NbTe₅ (Cmcm, no. 63) was studied in r2SCAN, where its density equals 5.86 g cm⁻³, its ΔE vs. competing phases equals 50 meV atom⁻¹, its cohesive energy Ec equals 3.23 eV atom⁻¹ and its N(EF) equals 0.25 per eV per atom. The (20-1) surface of CaAgZn (C2/m) was studied in r2SCAN+rVV10, where its surface energy equals 0.8 J m-2.